LaCo2SbAs (space group #42) | DFT-PBEsol | DOS near EF (about ±0.4 eV): 0.675 states/eV per atom | spin polarization P close to the Fermi level: -15.54 % | Γ-point frequency of the computational cell's topmost phonon branch: 276.1 cm⁻¹ | maximum atom-resolved spin moment: 0.799 Bohr magnetons | energy of mixing ΔE_mix (reference states: LaCo2As2 and LaCo2Sb2, both in space group I4/mmm): 7.526 meV/atom
SrCeHg2 (space group P4/mmm) | DFT-HSE06 | DOS near EF (about ±0.4 eV): 0.543 states/eV per atom | spin polarization P close to the Fermi level: 1.09 % | maximum atom-resolved spin moment: 1.017 Bohr magnetons
PdNi2Zn3 (space group #123) | WC | DOS near EF (about ±0.4 eV): 0.371 states/eV per atom
FrRbS4 (space group C2/m) | SG4 | DOS near EF (about ±0.4 eV): 0.526 states/eV per atom
Nb2Ni3RhAl6 (space group #107), P = 20 GPa | SG4 | DOS near EF (about ±0.4 eV): 0.435 states/eV per atom
Mg5CdZn4Sn2 (space group I4/mmm), +1.6% biaxial strain in the (001) plane | r²SCAN+D3(BJ) | DOS near EF (about ±0.4 eV): 0.322 states/eV per atom | strain-induced change in total energy: 1.637 meV/atom | direction-averaged in-plane stress σip (positive for tension): 1.326 GPa
Nb6CN5 (space group #162) | DFT-PBEsol | DOS near EF (about ±0.4 eV): 0.289 states/eV per atom | shear modulus (VRH average): 201.2 GPa | Hill-averaged Young's modulus: 503.4 GPa | elastic constant C11: 604.4 GPa | elastic constant C12: 223.7 GPa | elastic constant C13: 177.3 GPa
fluorite-type PtSn2 | LAK (remark: doubtful) | DOS near EF (about ±0.4 eV): 0.356 states/eV per atom